## ordered Hf0.5Zr0.5Br2Cl [C2]
MACE-MPA-0 (machine-learned potential) results
remark: doubtful: it includes the strain energy of another functional's geometry
formation energy: -1.63 eV/atom

## PtPdAgAl [P4mm], neutral antisite Pd on the Ag sublattice, calculated in a cell of 32 atoms
PBEsol results
density of states within about 0.4 eV of the Fermi level: 0.287 states/eV per atom

## FeCo5Pd2 [P3m1], (11-20) slab, film thickness 6.4 Å
PBEsol results
work function: 4.59 eV

## TaCo2Al5 [I4/mmm], (100) slab, film thickness 5.8 Å
PBEsol results
remark: doubtful
spin polarisation near the Fermi level: -24.43 %